## ordered Mg0.5Cd0.5Sb2 [F222], temperature: 600, bands: hse06, carriers: electrons, doping: 19
strained cells' levels (r2SCAN, without spin-orbit coupling) results
deformation potential Ξ of the conduction band: 3.2 eV